Simulation summary

V$_{2}$AlC (vanadium aluminum carbide) (P6$_{3}$/mmc), interstitial Mg (Mg$_{\mathrm{i}}$) diffusion by optB86b-vdW on r2SCAN geometries (remark: not checked against measurements; a structure wasn't relaxed in its final electronic state) => migration energy in the (001) plane 0.38 eV, upper bound on the migration barrier for three-dimensional diffusion 6.91 eV, solution energy at the highest saddle point, relative to bulk Mg 4.81 eV, ΔE (true interstitial − most stable form, on a host atom's site) 0.19 eV, interstitial migration energy E$_{m}$ along a path that never takes a substitutional site 0.20 eV
β-Si3N4 (P63/m), Hf on Si's site next to Si on N's site, charge 0, spin 1/2, on the N site with 3 Si at a mean 1.74 Å, about C1 symmetry, nucleus: Si with 3 N at 1.71 to 1.88 Å and 1 Si at 2.34 Å, 2.34 Å from the atom with the most spin by PBEsol on HSE06 geometries (remark: the isotropic part lacks core polarization) => ²⁹Si Fermi contact term -17.9 MHz, anisotropic ²⁹Si hyperfine constant b (A∥ = a + 2b) -7.19 MHz
amorphous oxide of Ga and Zn in the atomic ratio 1:1, O atom (bonded to 2 Ga and 1 Zn at 1.86 to 1.96 Å), defect-free, quenched sample 7 by DFT-r2SCAN (remark: such values missed their lab check; a learned potential made the glass) => oxygen-17 quadrupolar coupling C_Q 5.32 MHz, asymmetry η$_{Q}$ of the quadrupole coupling tensor 0.34
gas-phase dissociation Cu(MeCp)2⁻ → Cu(MeCp) + MeCp⁻ by ωB97M-V//ωB97X-D3(BJ) (remark: not checked against measurements) => E$_{diss}$ at 0 K 2.42 eV
gas-phase reaction In(CH$_{3}$)$_{2}$Cl + HCl → In(CH$_{3}$)Cl$_{2}$ + CH$_{4}$ by ωB97X-D3(BJ) => length of the newly formed In–Cl bond in the first product 2.31 Å, In–Cl Mayer bond order in the first product (new bond) 1.00, first product's Hirshfeld charge on indium 0.64 e, interatomic distance R(H-C) of the newly created bond in the second product 1.10 Å, MBO(H–C) for the new bond in the second product 1.00
RhAl (rhodium aluminide) (Pm$\bar{3}$m), Ru incorporated on the Al sublattice by optB86b-vdW on r2SCAN geometries (remark: not checked against measurements) => dissolution energy of Ru with elemental bulk Ru and Al as reference states 3.65 eV
Ga$_{7}$AlAs$_{8}$ (F$\bar{4}$3m), Rh incorporated on the Ga sublattice, an ordered alloy, on the 4a site with 4 As neighbours at a mean 2.46 Å by r2SCAN with HSE06 band edges (remark: spin-orbit coupling matters here, and is left out; less sure for a partly filled d or f shell) => (1+/0) donor level above the valence band 0.61 eV, (1+/0) donor level below the conduction band 0.87 eV, (0/1−) acceptor level above the valence band 0.86 eV, (0/1−) acceptor level below the conduction band 0.62 eV
a-InGaZnO$_{4}$ (6.9 OH/nm²), C atom (bonded to H and 2 C; one of 5 alike) of intact adsorbed aniline, coverage 0.86 per nm² by PBEsol ΔSCF on r2SCAN+rVV10 geometries (remark: not checked against measurements; one small patch, and a learned potential made the glass; the surface is metastable, as it has a lower form) => C 1s core-level shift (CLS) vs. C bonded to H and 2 C in gas-phase aniline, averaged over 5 such atoms -0.20 eV
the reaction Si2H6* → 2 SiH3* on Ni-terminated δ-Ni2Si(100) (axes b < a < c) precovered with 5.7 Cl per nm², 1.05 nm² cell by r2SCAN+rVV10//rev-vdW-DF2 (remark: the same calculation in rev-vdW-DF2 missed its lab check on clean surfaces' barriers; a lower path, on which other bonds change too, may exist) => E$_{TS}$ − E(separately adsorbed products) 2.30 eV, E$_{TS}$ relative to the gas-phase reactant -0.93 eV
amorphous oxide of Ga and Zn in the atomic ratio 2:1, O atom (bonded to 1 Ga and 2 Zn; 2.42 Å from the defect) at interstitial H (charge -1; as H on metal; nearest metals Zn at 1.6 Å, Ga at 1.8 Å, Ga at 2.9 Å, Zn at 3.1 Å and Zn at 3.2 Å) by DFT-r2SCAN (remark: not checked against measurements; a learned potential made the glass; usually not the lowest form at this charge; without the cell's charged background, about 0.2 eV higher per unit of positive charge; with the core hole its sign may differ) => O 1s binding energy shift in the initial-state approximation, relative to the O mean in the pristine film -0.82 eV, initial-state chemical shift of the O 1s XPS binding energy from the same atom's defect-free value -0.38 eV
bare monoclinic-phase ZrO$_{2}$ ($\bar{1}$11) substrate, Cl atom (in Cl3Ti; bonded to Ti, and to 2 Zr of the surface) of the adsorbed product of the step TiCl3* → TiCl2* + Cl* (earlier: TiCl4 dissociates at its bond to Cl), coverage 0.75 per nm² by PBEsol ΔSCF on r2SCAN+rVV10 geometries (remark: not checked against measurements; the product may have lower forms) => E$_{B}$(Cl 2p3/2) − E$_{B}$(Cl 2p3/2, Cl bonded to Ti in TiCl$_{4}$ gas) -2.47 eV
surface reaction O$_{2}$(ad) → 2 O(ad) on Ir(111) with coadsorbed cyclopentadienyl at 1.9 nm⁻², 1.61 nm² cell by r2SCAN+rVV10//rev-vdW-DF2 (remark: the same calculation in rev-vdW-DF2 missed its lab check on clean surfaces' barriers; the layer has a lower arrangement that the search missed; any barrier to entering the layer is left out) => E$_{TS}$ relative to the gas-phase reactant -1.49 eV
magnesium volume diffusion in crystalline fcc rhodium by RPBE (remark: the same calculation in r2SCAN missed its lab check) => E$_{m}$(Mg_Rh–V_Rh) 1.68 eV
(CH3)3CNH2 adsorbed on Mo(110) precovered with 1.7 C6H6 per nm², 1.75 nm² cell by RPBE//rev-vdW-DF2 (remark: the same calculation in rev-vdW-DF2 missed its lab check on clean surfaces; the clean surface's cell may differ in width) => adsorption energy relative to that on the clean surface (positive = destabilized) 0.37 eV
reactant complex of the gas-phase abstraction Rh(EtCp)(cod) + H → Rh(cyclo[C(CHCH3)CHCHCHCH])(cod) + H2, doublet; cod: 1,5-cyclooctadiene by PBE0-D3(BJ)//ωB97X-D3(BJ) (remark: not checked against measurements) => ΔH(298 K) relative to separated reactants -73.3 kJ mol⁻¹
wurtzite gallium(III) nitride, B–Cd defect pair (B$_{\mathrm{Ga}}$–Cd$_{\mathrm{Ga}}$), charge -1, C1 symmetry, local vibrational mode: the 7th highest of 7, in a phonon gap by DFT-r2SCAN (remark: its lab check passed, but had no case like this) => ¹¹B→¹⁰B isotope shift of the harmonic frequency for the defect's B atom 4.1 cm-1
Mo$_{2}$C (dimolybdenum carbide) (Pbcn), Zr incorporated on the Mo sublattice by DFT-r2SCAN (remark: not checked against measurements) => dissolution energy of Zr with elemental bulk Zr and Mo as reference states -0.94 eV
NiSi (nickel monosilicide) (Pnma), cleavage along the (110) plane, MnP-type structure, axes b < a < c, a corrugated cut whose sides interlock by 0.40 Å, with Si outermost on both sides by RPBE on rescaled r2SCAN geometries (remark: not checked against measurements; this cut was chosen for its relaxed work, and a flat one may break fewer bonds) => sum of the unrelaxed surface energies of the two cleavage faces (γ$_{1}$ + γ$_{2}$) 3.78 J/m2, ideal cleavage strength (rigid separation, estimated at the opening where the r2SCAN stress peaks) 24.8 GPa
α-cristobalite SiO$_{2}$(101) with 4.9 F per nm² and adsorbed N$_{2}$H$_{4}$, coverage 0.61 per nm², intact by r2SCAN+rVV10 => d$_{min}$(N_ads-Si_surf) 2.12 Å, largest change in N-H bond length on adsorption 0.006 Å, largest-magnitude change in N-N bond length on adsorption (signed) 0.002 Å
CuSbP$_{2}$S$_{6}$ (monolayer, CuInP$_{2}$S$_{6}$-type), in a form with no polar shift, on its own relaxed lattice by r2SCAN+rVV10 (remark: not checked against measurements) => relative energy with respect to the polar structure 241.58 meV per 10-atom cell
baddeleyite-type hafnia, S–S defect pair (S$_{\mathrm{O}}$–S$_{\mathrm{O}}$), charge +1, spin 1/2, on the O site with 3 Hf at a mean 2.08 Å and the O site with 3 Hf at a mean 2.08 Å, about C1 symmetry, nucleus: O with 3 Hf at 2.08 to 2.12 Å, 2.6 Å from the atom with the most spin by DFT-HSE06 (remark: this charge is never the stable one) => isotropic ¹⁷O hyperfine constant A$_{iso}$ -15.4 MHz, ¹⁷O anisotropic HFCC A$_{aniso}$ (A∥ = A$_{iso}$ + 2A_aniso) -6.55 MHz, ¹⁷O quadrupole coupling constant -1.15 MHz, asymmetry of the EFG tensor 0.59, spin density integrated over the atom's Voronoi cell 0.040 electrons, net s-electron spin within the atom's projector augmented-wave sphere 0.002 electrons
tetragonal rutile stannic oxide, In–Sb defect pair (In$_{\mathrm{Sn}}$–Sb$_{\mathrm{Sn}}$), charge +1, spin 1/2, about Cs symmetry, nucleus: Sn with 6 O at 2.04 to 2.12 Å, 4.88 Å from the atom with the most spin, mean of 2 alike by DFT-HSE06 (remark: the isotropic part lacks core polarization) => smallest-magnitude principal value of the ¹¹⁹Sn hyperfine tensor 11.3 MHz, principal ¹¹⁹Sn hyperfine coupling constant of intermediate magnitude 13.2 MHz, largest-magnitude principal value of the ¹¹⁹Sn hyperfine tensor 13.3 MHz
added Ru atom in a-GeO$_{2}$, charge 0, mean over cells by HSE06 on r2SCAN geometries (remark: not checked against measurements; a learned potential made the glass; a lower path may be missing) => overall barrier to travel 10 Å from the most stable position 2.30 eV
a-InGaZnO (In:Ga:Zn = 5:1:6), Zn atom (neighbours O at 1.94, 1.98 and 2.03 Å; H at 1.74 Å; nearest metal Zn at 3.01 Å; 1.74 Å from the defect) at an O vacancy holding one H (charge +1; as H on metal; the missing O was bonded to 4 Zn; nearest metals Zn at 1.9 Å, Zn at 1.9 Å, Zn at 1.9 Å, Zn at 2.2 Å and Ga at 3.4 Å) by DFT-r2SCAN (remark: such values missed their lab check; a learned potential made the glass) => ⁶⁷Zn C_Q -12.6 MHz, asymmetry η$_{Q}$ of the quadrupole coupling tensor 0.42
breaking of the Si-O bond in a cluster model of SiO$_{2}$, SiF$_{3}$-OSi(OH)$_{3}$, on reaction with F⁻ in the aqueous phase, 6 further explicit waters, etchant at 1 mol/L, associative path by PBE0-D3(BJ)/SMD//B3LYP-D4 (remark: this method missed its lab check; in ωB97M-V/SMD it lies below a neighboring minimum, so is no barrier from that side) => ΔG‡ for H transfer via TS3 measured from the separated reactants at 25 °C -25.7 kJ mol⁻¹, free energy of the H-transfer transition state TS4 relative to the isolated reactants at 25 °C -22.1 kJ mol⁻¹
SiO$_{2}$ on Si$_{0.5}$Ge$_{0.5}$(001) pseudomorphic to Si, Si atom (bonded to 1 O at 1.66 Å, 2 Si at 2.36 to 2.61 Å and 1 Ge at 2.40 Å; 1.4 Å from the defect's centre; 0.8 Å into the Si0.5Ge0.5 from the interface) at an O vacancy (charge 0; 0.4 Å into the Si0.5Ge0.5 from the interface) in a stack by r2SCAN ΔSCF on HSE06 geometries (remark: atoms' shifts narrowly missed their lab check; one small model of the interface; the alloy is an ordered stand-in; the frozen core made Si's shifts 12% too large in test molecules) => Si 2p CLS vs. the same atom with the defect absent -0.66 eV
Ga vacancy with added H near the interface of Al$_{2}$SiO$_{5}$ on GaN(0001), 3.5 Å into the GaN from interface 1, the Ga face, (0001), of GaN against Al2SiO5 by DFT-HSE06 (remark: one site in one model) => net magnetic moment (spin only) in charge state -2 0.00 Bohr magnetons, nearest-neighbour distance of the H atom (H–N), q = -2 1.030 Å, net atomic charge on the H atom from IAO population analysis, charge state -2 0.34 e
Ru(0001) surface with a 1/4 ML p(2×2) oxygen adlayer in hcp hollow sites, C atom (bonded to 3 H and C; C-C 1.53 Å; one of 3 alike) of intact adsorbed Hf(NEtMe)4, coverage 0.57 per nm² by RPBE ΔSCF on r2SCAN+rVV10 geometries (remark: its lab check passed, but had no case like this; the hole is probably overscreened in this small cell; a charge-transfer final state, so the main line may lie higher) => BE(C 1s) relative to the Fermi edge with single-line experimental calibration 285.68 eV
a-InGaZnO (In:Ga:Zn = 1:4:1), O atom (bonded to 1 In and 2 Ga; 3.03 Å from the defect) at an O vacancy (charge 0; the missing O was bonded to 1 In, 2 Ga and 1 Zn; nearest metals Ga at 1.5 Å, Zn at 1.8 Å, In at 2.3 Å, Ga at 2.8 Å and Zn at 3.1 Å) by DFT-r2SCAN (remark: not checked against measurements; a learned potential made the glass; with the core hole its sign may differ) => O 1s binding energy shift in the initial-state approximation, relative to the O mean in the pristine film -0.47 eV, initial-state chemical shift of the O 1s XPS binding energy from the same atom's defect-free value -0.05 eV
AlH(CH$_{3}$)Cl on the Al/Ru-terminated (110) surface of RuAl by rev-vdW-DF2 (remark: this method missed its lab check on binding energies) => harmonic Gibbs free energy of adsorption at 10 Pa and 200 °C -1.61 eV, harmonic Gibbs free energy of adsorption at 10 Pa and 300 °C -1.35 eV, harmonic Gibbs free energy of adsorption at 10 Pa and 400 °C -1.09 eV
clean (111) surface of gold, etch step SF6(g) → F (on 2 Au) + SF5 (on 2 Au), where the SF5 is held only through its F, with no bond from its S to the surface (SF6 breaking its S-F bond), 1.16 nm² cell by r2SCAN+rVV10 => ZPE correction to the adsorption energy before reaction 0 eV, reaction ZPE change, ΔZPE_rxn (product minus separated reactants) -0.18 eV
3C-gallium(III) phosphide, Mg–S defect pair (Mg$_{\mathrm{Ga}}$–S$_{\mathrm{P}}$), in its lowest form at each charge by DFT-HSE06 (remark: not checked against measurements) => lowest eigenvalue of the elastic dipole tensor in charge state 0 (positive for lattice expansion) 3.3 eV, intermediate principal elastic dipole component, charge 0 (sign convention: positive = expansive) 3.9 eV, P$_{1}$ in the 0 charge state (elastic dipole principal values ordered P$_{1}$ ≥ P$_{2}$ ≥ P$_{3}$, positive for dilatation of the crystal) 3.9 eV